First-principles data

r2SCAN+rVV10 run on C6H8AuCl5N4 (space group C2/c) finished: second-order elastic constant C44 = 7.9 GPa, second-order elastic constant C55 = 7.4 GPa, second-order elastic constant C66 = 4.0 GPa, second-order elastic constant C15 = 0.4 GPa, second-order elastic constant C25 = 7.4 GPa, second-order elastic constant C35 = 11.0 GPa
r2SCAN+rVV10 shifted to the HSE06 gap run on RbLi2ScCl6 (space group R-3) finished: energy at which direct absorption first reaches 1 per micrometre = 5.79 eV, calculated energy difference ΔE (absorption onset minus band gap) = 0.10 eV, energy at which direct absorption first reaches 10 per micrometre = 5.86 eV, direct absorption coefficient at 589 nm = 0.00 per μm, ideal PCE at 0.5 μm absorber thickness (direct transitions only) = 0.0 %
r2SCAN meta-GGA run on Ca3Ir4Ga4 (space group I-43m) finished: ⟨q_Bader⟩(Ca) = 1.43 e, ⟨q_Bader⟩(Ir) = -1.23 e, ⟨q_Bader⟩(Ga) = 0.16 e
HSE06 hybrid DFT run on Li2SbSe3 (space group C2/m) finished: calculated bandgap energy = 0.0 eV
r2SCAN meta-GGA run on CuHF3 (space group P21/c) finished: calculated minimum vertical gap between the valence and conduction bands = 1.69 eV
r2SCAN meta-GGA run on Gd2AgHg (space group Fm-3m) finished: ε_2^inter(3 eV) = 7.9, ε_2^inter(5 eV) = 5.1
r2SCAN meta-GGA run on Pd2Pt9In (space group P4/mmm) finished: ⟨q_Bader⟩(Pd) = 0.18 e, ⟨q_Bader⟩(Pt) = -0.17 e, ⟨q_Bader⟩(In) = 1.17 e
r2SCAN+rVV10 run on Rb3YSc2Te6 (space group C2/m) finished: m_e* at 2° from the ab-plane normal = 1.0 m_e, m_e* perpendicular to that axis = 0.56 m_e
r2SCAN+rVV10 shifted to the HSE06 gap run on C8H10O5 (space group P21) finished: refractive index extrapolated to infinite wavelength = 1.66, optical dielectric constant = 2.76, n(589 nm) = 1.69, birefringence Δn at long wavelengths = 0.131, 589 nm birefringence = 0.154, Abbe's number = 38
r2SCAN meta-GGA run on V2Co3Si (space group P6_3/mmc) finished: volume = 12 Å³ per atom
r2SCAN meta-GGA run on YCoNiB2 (space group I-4m2) finished: plasma frequency ω_p = 4.51 eV, RMS Fermi velocity = 4.60 ×10⁵ m/s, electrical resistivity times electron MFP = 12.5 ×10⁻¹⁶ Ω m², ħω_p,min = 4.19 eV, largest principal plasma frequency = 5.09 eV, resistivity scaling figure of merit ρλ for the best axis = 11.0 ×10⁻¹⁶ Ω m²
r2SCAN meta-GGA run on Ca8Sn2Ge (space group C2/m) finished: magnetic moment on the germanium atom = 0.03 μ_B